Computed values

compound & case & theory & remark & smallest of the three pseudocubic lattice parameters [Å] & intermediate pseudocubic lattice parameter [Å] & longest pseudocubic lattice parameter [Å] \\
\hline
monoclinic (P21/c) Hf0.5Zr0.5O2 with Ba on 3.12% of the cation sites and compensating vacancies on 1.56% of the O sites & clamped to the polar phase's (001) plane at -1% biaxial strain, in its own lowest orientation, one quasi-random Zr16Hf15BaO63 cell & DFT-PBEsol & not checked against measurements & 4.987 & 5.210 & 5.322 \\
P42/nmc tetragonal HfO2, Al on 12.5% of cation sites, compensating O vacancies on 3.12% of O sites & -2% biaxial strain relative to the polar phase's (111) plane, lowest-energy orientation for this phase, one Hf28Al4O62 SQS cell & DFT-r2SCAN & not checked against measurements; the tetragonal cell is distorted, and is tetragonal only on average & 5.021 & 5.064 & 5.154 \\
ZrO2 in the antipolar Pbca structure, dual-substituted on the cation sublattice with 3.12% Lu and 3.12% Nb & stress-free, Zr30LuNbO64 SQS supercell, one configuration & DFT (LDA) & not checked against measurements & 4.985 & 5.031 & 5.210 \\
antipolar orthorhombic (Pbca) Hf0.5Zr0.5O2 with Ge on 6.25% of the cation sites & stress-free, one quasi-random Hf15Zr15Ge2O64 cell & DFT (LDA) & not checked against measurements & 4.961 & 5.003 & 5.164 \\